| Formula | Space group | System | Method | Ir Mössbauer ΔE$_Q$ [mm/s] | Ir-site V$_{zz}$ [×10²¹ V/m²] | Electric field gradient asymmetry η at the iridium nucleus |
|---|---|---|---|---|---|---|
| trigonal IrFeCl$_6$ | P$\bar{3}$1c, no. 163 | 193Ir Mössbauer spectrum | r2SCAN+rVV10 | 0.05 | 0.36 | 0.00 |